Computed values

Crystal	Symmetry	System	Theory	Remark	Mean electron effective mass [electron masses]
Sr2CaMoO6	Fm-3m	at 8 gigapascals	DFT (PBE)	-	0.81
Al3PAs2	P3m1	shear strain of +3% between the [11-20] and [0001] directions	GLLB-SC	-	0.34
Au2GeS3	Cc	-	DFT (PBEsol)	doubtful: the gap is so narrow that the bands may be inverted	0.18
Cs4N3Cl3	Cm	-	DFT (PBEsol)	doubtful	2.60